Calculated properties

At the HSE06+SOC level, 2H-WTe2 shows a Seebeck coefficient α at 600 K without doping of -79 uV/K and a Seebeck coefficient α at 900 K without doping of -101 uV/K. At the r²SCAN+U level, ZnNiGaO4 (C2/c) (at 300 K) shows a κ_ph of 24 W/m-K, an isotope-pure lattice thermal conductivity (LTC) of 24 W/m-K, a κ_L at 100 nm grain size of 9.9 W/m-K, a lattice component of thermal diffusivity of 7.7 mm²/s, a volumetric specific heat at constant volume of 3.08 MJ/(m³ K) and a heat-capacity-weighted anharmonic linewidth (% of frequency) of 1.2. According to DFT-r2SCAN, Cd2MgO3 (P-3m1) has a F_vib including zero-point energy at 50 K of 51 meV per atom, a F_vib including zero-point energy at 100 K of 49 meV per atom, a F_vib including zero-point energy at 200 K of 37 meV per atom, a F_vib including zero-point energy at 298 K of 17 meV per atom, a F_vib including zero-point energy at 600 K of -83 meV per atom and a F_vib including zero-point energy at 1000 K of -274 meV per atom. At the DFT-r2SCAN level, SmB3O6 (C2/c) (evaluated at temperature T = 600 K) shows a lattice thermal conductivity along the a axis within a single 100 nm grain of 3.9 W/m-K, a phonon thermal conductivity in the b direction inside one 100 nm grain of 1.6 W/m-K and a lattice thermal conductivity along the c axis within a single 100 nm grain of 1.6 W/m-K.